Simulation summary

Within r²SCAN, an isolated 1.24 nm thick (110) slab of CoSi in P213 (24-atomic-layer slab, Si-terminated on both sides, each cut 0.58 Å above the next Co/Si layer) (remark: not checked against measurements; magnetic here, unlike the bulk, perhaps spuriously) is found to have an excess energy over the bulk crystal (0 K) of 0.222 eV/atom and an excess energy per nominal surface area (0 K) of 2.09 J/m².

Within r²SCAN, a free-standing [111] NW (diameter 0.75 nm) of AlPt in P213 (Al13Pt13 per period, 26 atoms in total) (remark: not checked against measurements; partly reconstructed from the ideal cut) is found to have an excess energy over the bulk crystal (0 K) of 1.004 eV/atom and an excess energy per nominal surface area (0 K) of 2.09 J/m².

Within RPBE on rescaled r²SCAN geometries, an isolated 1.12 nm thick (111) slab of AlRh in Pm-3m (13 atomic planes, top and bottom surfaces terminated by aluminum) (remark: not checked against measurements) is found to have an excess energy over the bulk crystal (0 K, surplus atoms referred to Al metal) of 0.207 eV/atom and an excess energy per nominal surface area (0 K, surplus atoms referred to Al metal) of 1.36 J/m².

Within PBEsol on rescaled r²SCAN geometries, a free-standing [111] NW (diameter 1.27 nm) of Al in Fm-3m (55 atoms in one repeat length) (remark: not checked against measurements) is found to have an excess energy over the bulk crystal (0 K) of 0.376 eV/atom and an excess energy per nominal surface area (0 K) of 1.19 J/m².

Within PBEsol on rescaled r²SCAN geometries, an isolated 0.64 nm thick (100) slab of Mo2N in I41/amd (3 monolayers) (remark: not checked against measurements) is found to have an excess energy over the bulk crystal (0 K) of 0.522 eV/atom and an excess energy per nominal surface area (0 K) of 2.26 J/m².

A free-standing [10-10] NW (diameter 1.2 nm) of MoP in P-6m2 (Mo22P22 per period, 44 atoms in total) was studied in r²SCAN (remark: not checked against measurements; magnetic here, unlike the bulk, perhaps spuriously), where its excess energy over the bulk crystal (0 K) equals 0.753 eV/atom and its excess energy per nominal surface area (0 K) equals 2.51 J/m².

Within PBEsol on rescaled r²SCAN geometries, a free-standing [100] NW (diameter 0.48 nm) of AlRu in Pm-3m (Al2Ru2 per period, 4 atoms in total) (remark: not checked against measurements) is found to have an excess energy over the bulk crystal (0 K) of 1.995 eV/atom and an excess energy per nominal surface area (0 K) of 2.88 J/m².

Within PBEsol on rescaled r²SCAN geometries, a free-standing [110] NW (diameter 2.04 nm) of Ag in Fm-3m (55 atoms in one repeat length) (remark: not checked against measurements) is found to have an excess energy over the bulk crystal (0 K) of 0.228 eV/atom and an excess energy per nominal surface area (0 K) of 1.11 J/m².

A free-standing 1.3 nm thick (100) film of TiSi in Pnma (16 atomic layers, both faces Ti-terminated and cut 0.86 Å above the next Si layer) was studied in r²SCAN (remark: not checked against measurements), where its excess energy over the bulk crystal (0 K) equals 0.349 eV/atom and its excess energy per nominal surface area (0 K) equals 2.47 J/m².

Within r²SCAN, an isolated 0.95 nm thick (11-20) slab of Ru in P63/mmc (7 monolayers) (remark: not checked against measurements; magnetic here, unlike the bulk, perhaps spuriously) is found to have an excess energy over the bulk crystal (0 K) of 0.638 eV/atom and an excess energy per nominal surface area (0 K) of 3.58 J/m².

Within PBEsol on rescaled r²SCAN geometries, a free-standing 4.05 nm thick (110) film of Cu in Fm-3m (32 atomic layers) (remark: not checked against measurements) is found to have an excess energy over the bulk crystal (0 K) of 0.066 eV/atom and an excess energy per nominal surface area (0 K) of 1.87 J/m².

A free-standing [111] NW (diameter 0.56 nm) of Rh in Fm-3m (12 atoms in one repeat length) was studied in RPBE on rescaled r²SCAN geometries (remark: not checked against measurements), where its excess energy over the bulk crystal (0 K) equals 1.422 eV/atom and its excess energy per nominal surface area (0 K) equals 2.28 J/m².

Within PBEsol, an isolated 0.73 nm thick (110) slab of Co in Fm-3m (6 monolayers) (remark: not checked against measurements) is found to have an excess energy over the bulk crystal (0 K) of 0.505 eV/atom and an excess energy per nominal surface area (0 K) of 2.87 J/m².

Within RPBE on rescaled PBEsol geometries, a free-standing [110] NW (diameter 0.98 nm) of Pt in Fm-3m (14 atoms in one repeat length) (remark: not checked against measurements) is found to have an excess energy over the bulk crystal (0 K) of 0.595 eV/atom and an excess energy per nominal surface area (0 K) of 1.50 J/m².

Within PBEsol on rescaled r²SCAN geometries, an isolated 0.8 nm thick (100) slab of Al2Cu in I4/mcm (8-layer slab, Al-terminated on both sides, outermost Al–Al interlayer spacing 1.09 Å before relaxation) (remark: not checked against measurements) is found to have an excess energy over the bulk crystal (0 K, surplus atoms referred to Al metal) of 0.279 eV/atom and an excess energy per nominal surface area (0 K, surplus atoms referred to Al metal) of 1.24 J/m².

A free-standing 0.48 nm thick (100) film of W in Im-3m (3 atomic layers) was studied in RPBE on rescaled r²SCAN geometries (remark: not checked against measurements), where its excess energy over the bulk crystal (0 K) equals 1.700 eV/atom and its excess energy per nominal surface area (0 K) equals 3.99 J/m².

A free-standing 0.81 nm diameter [100] nanowire of RuSi in Pm-3m (12 atoms per repeat, as Ru6Si6) was studied in RPBE on rescaled r²SCAN geometries (remark: not checked against measurements), where its excess energy over the bulk crystal (0 K) equals 0.768 eV/atom and its excess energy per nominal surface area (0 K) equals 1.96 J/m².

Within RPBE on rescaled r²SCAN geometries, an isolated 1.35 nm thick (100) slab of Ir in Fm-3m (7 monolayers) (remark: not checked against measurements) is found to have an excess energy over the bulk crystal (0 K) of 0.355 eV/atom and an excess energy per nominal surface area (0 K) of 2.63 J/m².

Within RPBE on rescaled r²SCAN geometries, a free-standing [111] NW (diameter 1.49 nm) of AlNi in Pm-3m (Al37Ni37 per period, 74 atoms in total) (remark: not checked against measurements) is found to have an excess energy over the bulk crystal (0 K) of 0.329 eV/atom and an excess energy per nominal surface area (0 K) of 1.62 J/m².

Within RPBE on rescaled r²SCAN geometries, an isolated 1.89 nm thick (111) slab of ScAl3 in Pm-3m (8 monolayers) (remark: not checked against measurements) is found to have an excess energy over the bulk crystal (0 K) of 0.127 eV/atom and an excess energy per nominal surface area (0 K) of 1.10 J/m².

An isolated 1.12 nm thick (112) slab of TaAs in I41md (10 atomic planes, top and bottom surfaces differ, upper one terminated by Ta) was studied in r²SCAN (remark: not checked against measurements; magnetic here, unlike the bulk, perhaps spuriously), where its excess energy over the bulk crystal (0 K) equals 0.373 eV/atom and its excess energy per nominal surface area (0 K) equals 1.93 J/m².

Within r²SCAN, an isolated 3.1 nm thick (111) slab of Au in Fm-3m (13 monolayers) (remark: not checked against measurements) is found to have an excess energy over the bulk crystal (0 K) of 0.061 eV/atom and an excess energy per nominal surface area (0 K) of 0.86 J/m².

A free-standing 0.6 nm diameter [110] nanowire of Mo in Im-3m (8 atoms per repeat) was studied in RPBE on rescaled r²SCAN geometries (remark: not checked against measurements), where its excess energy over the bulk crystal (0 K) equals 1.829 eV/atom and its excess energy per nominal surface area (0 K) equals 2.76 J/m².

An isolated 2.96 nm thick (100) slab of AlCo in Pm-3m (21 atomic planes, top and bottom surfaces terminated by aluminum) was studied in r²SCAN on rescaled PBEsol geometries (remark: not checked against measurements), where its excess energy over the bulk crystal (0 K, surplus atoms referred to Al metal) equals 0.062 eV/atom and its excess energy per nominal surface area (0 K, surplus atoms referred to Al metal) equals 1.30 J/m².